Calculated properties

La3 O12 Sc4 Y1 (Pm, no. 6) | hybrid DFT (HSE06) | calculated least direct gap: 5.92 eV | calculated band gap with spin-orbit coupling: 5.91 eV